First-principles data

Formula & Case & Functional & Remark & Size of the change in the vacuum-level discontinuity caused by doping [eV] \\
\hline
vacuum-separated ZrO$_{2}$ (-111) slab containing 6 cation layers and constructed from the monoclinic structure (space group P21/c) & each face with 2 H$_{2}$O taken up, 2 Y-for-Zr substitution plus 1 O vacancy per 44 Å² cell, dopants in the slab center & LDA on r2SCAN+rVV10 geometries & not checked against measurements; sensitive to the arrangement of H & 0.39 \\
unsupported 6-cation-layer ZrO$_{2}$ (101) slab cleaved from the tetragonal P42/nmc phase & orientation indexed to a 3.6 × 3.6 × 5.2 Å cell, each surface covered with 2 H$_{2}$O, 2 substitutional La at Zr sites with 1 vacant O site in each 45 Å² lateral cell, dopants in the middle of the slab & PBEsol on r2SCAN+rVV10 geometries & not checked against measurements; sensitive to the arrangement of H & 0.20 \\
vacuum-separated HfO$_{2}$ (-111) slab containing 6 cation layers and constructed from the monoclinic structure (space group P21/c) & with 2 H2O taken up on each face, doped with 1 Ti for Hf per 44 Å² cell, dopants in the middle layers & PBEsol on r2SCAN+rVV10 geometries & not checked against measurements; sensitive to the arrangement of H & 0.10 \\
a free-standing (-111) film of 6 cation layers cut from monoclinic (P21/c) HfO2 & with 2 H2O taken up on each face, doped with 2 Y for Hf and 1 O vacancy per 44 Å² cell, dopants in the middle layers & LDA on r2SCAN+rVV10 geometries & not checked against measurements; sensitive to the arrangement of H & 0.44 \\